Ti₃Pb₂O₈ (C2/m)
functional: GGA-PBEsol
polycrystalline transverse sound velocity: 2.499 km/s
θ_D^el: 349.5 K

LuHTeSe (Pm)
functional: r²SCAN
m_h* (harmonic average over directions): 0.344 m_0

AgCo₂Zr₂ (C2/m)
functional: LDA
average DOS within approximately ±0.4 eV of the Fermi level: 0.891 states/eV per atom
DOS spin polarization near E_F: -3.76 %
maximum local spin moment: 0.429 μ_B

In₃ZnSr₂ (Cm)
functional: MACE-MPA-0 (machine-learned potential)
remark: without LO-TO splitting
maximum zone-center phonon frequency (no LO-TO splitting): 138 1/cm